LAK on r2SCAN geometries gives a Zn atom (bonded to 5 O; 3.52 Å from the defect) at interstitial H (charge -1; as a hydroxyl; nearest metals Ga at 2.4 Å, Ga at 2.5 Å, Zn at 2.5 Å, Ga at 2.6 Å and In at 2.7 Å) in a-InGaZnO4 obtained at a quenching rate of 3 K ps⁻¹ (remark: such values missed their lab check; a learned potential made the glass; metals trap two of the electrons, and in HSE06 such forms are almost never as stable as charge +1; includes a lasting rearrangement of the glass; the sign means little, as η is near 1) a C_Q (e²qQ/h) of ⁶⁷Zn of 20.9 MHz.